[GFN1-xTB (tight binding)] SnSi5Ge6 (space group Pmm2), +0.75% uniaxial strain along [010]: energy relative to the unstrained structure = 0.426 meV per atom, σ (uniaxial, tension positive) = 0.737 GPa
[EAM (force field)] antifluorite Mg₂Pb, ε_[110] = -2%, uniaxial: energy relative to the unstrained structure = -0.423 meV per atom, σ (uniaxial, tension positive) = 0.246 GPa
[GFN1-xTB (tight binding)] Ga₂AlP₃ (space group I-4m2), biaxially strained by -0.75% in the (001) plane: energy relative to the unstrained structure = 0.829 meV per atom, mean in-plane stress σ_∥ (positive = tensile) = -0.809 GPa
[PET-MAD-S 1.6 (machine-learned potential)] In7Te10 (space group R32), -1.2% biaxial strain in the (11-20) plane: energy relative to the unstrained structure = 1.305 meV per atom, mean in-plane stress σ_∥ (positive = tensile) = -0.481 GPa
[MACE-MPA-0 (machine-learned potential)] Ge₂Si (space group Pmn2₁), ε_[001] = -1.5%, uniaxial: energy relative to the unstrained structure = 1.242 meV per atom, σ (uniaxial, tension positive) = -1.172 GPa
[PBEsol] Hf₈Al₄CN₃ (space group P-3m1), biaxially strained by +3% in the (0001) plane (remark: doubtful): energy relative to the unstrained structure = 24.32 meV per atom
[PET-MAD-S 1.6+D3(BJ) (machine-learned potential)] Zr₂HfTiO₈ (space group Immm), biaxially strained by +0.8% in the (001) plane: energy relative to the unstrained structure = 2.834 meV per atom, mean in-plane stress σ_∥ (positive = tensile) = 4.630 GPa
[PBE] tetragonal rutile SnO₂, +1.5% [001] uniaxial strain, lateral dimensions fixed: energy relative to the unstrained structure = 2.954 meV per atom, σ (uniaxial, tension positive) = 5.314 GPa
[MACE-MPA-0 (machine-learned potential)] InGa₅P₃As₃ (space group Pm), ε_[100] = -1.5%, uniaxial: energy relative to the unstrained structure = 1.607 meV per atom, σ (uniaxial, tension positive) = -1.468 GPa
[MACE-MPA-0 (machine-learned potential)] Fe₆Co₆PtNi (space group P4mm), +3% [100] uniaxial strain, lateral dimensions fixed: energy relative to the unstrained structure = 8.197 meV per atom, σ (uniaxial, tension positive) = 7.088 GPa
[MACE-MPA-0 (machine-learned potential)] Zr₂TiPdSi₄ (space group Pm), ε_[001] = +3%, uniaxial: energy relative to the unstrained structure = 4.094 meV per atom, σ (uniaxial, tension positive) = 2.698 GPa
[LDA] anatase TiO₂, ε_[001] = -2%, uniaxial: energy relative to the unstrained structure = 1.746 meV per atom, σ (uniaxial, tension positive) = -2.305 GPa
[PET-OMat-S (machine-learned potential)] CsCl-type CoAl, biaxially strained by -1% in the (001) plane: energy relative to the unstrained structure = 1.797 meV per atom, mean in-plane stress σ_∥ (positive = tensile) = -2.449 GPa
[PBEsol] perovskite SrBiO₃, biaxially strained by +1.5% in the (001) plane: energy relative to the unstrained structure = 4.572 meV per atom, mean in-plane stress σ_∥ (positive = tensile) = 3.370 GPa
[MACE-MPA-0 (machine-learned potential)] ordered SnS₁.₂₅Se₀.₇₅ (space group Cm), ε_[100] = -0.8%, uniaxial: energy relative to the unstrained structure = 0.284 meV per atom, σ (uniaxial, tension positive) = -0.445 GPa
[PBEsol] BaSrHfTiO₆ (space group F-43m), (001) biaxial strain, ε_∥ = -2.4%, ε_⊥ = 0 (remark: doubtful): energy relative to the unstrained structure = 23.32 meV per atom
[PBE] ordered Si₀.₂₅Ge₀.₇₅ (space group P3m1), biaxially strained by +2% in the (0001) plane: energy relative to the unstrained structure = 9.027 meV per atom, mean in-plane stress σ_∥ (positive = tensile) = 3.023 GPa
[PET-OMat-S (machine-learned potential)] Ta3C2Si (space group P63/mmc), -1.5% biaxial strain in the (0001) plane, other dimensions held: energy relative to the unstrained structure = 10.29 meV per atom, mean in-plane stress σ_∥ (positive = tensile) = -8.860 GPa
[MACE-MPA-0 (machine-learned potential)] ZnSe (space group R3m), biaxially strained by +1.5% in the (0001) plane: energy relative to the unstrained structure = 3.910 meV per atom, mean in-plane stress σ_∥ (positive = tensile) = 1.717 GPa
[rigid-ion Morse (force field)] Al₂SnO₅ (space group Cmcm), biaxially strained by +1.6% in the (001) plane: energy relative to the unstrained structure = 5.752 meV per atom, mean in-plane stress σ_∥ (positive = tensile) = 5.236 GPa
[rigid-ion Morse (force field)] 2H-CuAlO₂, biaxially strained by -2.4% in the (0001) plane: energy relative to the unstrained structure = 14.64 meV per atom, mean in-plane stress σ_∥ (positive = tensile) = -10.46 GPa
[PET-OMat-S (machine-learned potential)] SrZrSi₂ (space group Amm2), biaxially strained by +1% in the (001) plane: energy relative to the unstrained structure = 2.019 meV per atom, mean in-plane stress σ_∥ (positive = tensile) = 1.356 GPa
[PBE] CuCoPtNi (space group Pmmm), (100) biaxial strain, ε_∥ = +1.5%, ε_⊥ = 0 (remark: doubtful: it includes the strain energy of another functional's geometry): energy relative to the unstrained structure = -32.05 meV per atom
[PET-OMAD-S+D3(BJ) (machine-learned potential)] ordered GaSe₀.₂₅S₀.₇₅ (space group P3m1), biaxially strained by +3.6% in the (0001) plane: energy relative to the unstrained structure = 21.33 meV per atom, mean in-plane stress σ_∥ (positive = tensile) = 4.215 GPa
[PET-OMAD-S (machine-learned potential)] ZrNb2TaSi8 (space group C222), +3.6% biaxial strain in the (001) plane, other dimensions held: energy relative to the unstrained structure = 46.73 meV per atom, mean in-plane stress σ_∥ (positive = tensile) = 12.88 GPa
[non-SCC DFTB (tight binding)] SiO₂ (space group Pccn), biaxially strained by +0.8% in the (100) plane: energy relative to the unstrained structure = 1.066 meV per atom, mean in-plane stress σ_∥ (positive = tensile) = 1.632 GPa
[PBE+D3(BJ)] PbSi4C7 (space group P-6), -0.75% uniaxial strain along [1-100]: energy relative to the unstrained structure = 1.133 meV per atom, σ (uniaxial, tension positive) = -3.533 GPa
[PBEsol] CaCl₂ (space group Fm-3m), biaxially strained by +2% in the (001) plane: energy relative to the unstrained structure = 6.122 meV per atom, mean in-plane stress σ_∥ (positive = tensile) = 1.974 GPa
[SevenNet-l3i5 (machine-learned potential)] TaVTe₈ (space group P422), biaxially strained by +1.2% in the (110) plane: energy relative to the unstrained structure = 1.025 meV per atom, mean in-plane stress σ_∥ (positive = tensile) = 0.417 GPa
[rev-vdW-DF2] Sc₂GeSb₂Se₇ (space group P-3m1), (0001) biaxial strain, ε_∥ = +1.5%, ε_⊥ = 0: energy relative to the unstrained structure = 3.732 meV per atom, mean in-plane stress σ_∥ (positive = tensile) = 1.582 GPa
[PET-OMat-S+D3(BJ) (machine-learned potential)] NbCoSn (space group F-43m), biaxially strained by +0.75% in the (001) plane: energy relative to the unstrained structure = 1.932 meV per atom, mean in-plane stress σ_∥ (positive = tensile) = 2.399 GPa
[PET-OMat-S (machine-learned potential)] ordered NbAs₀.₂₅P₀.₇₅ (space group C2), +2.4% [010] uniaxial strain, lateral dimensions fixed: energy relative to the unstrained structure = 6.945 meV per atom, σ (uniaxial, tension positive) = 5.536 GPa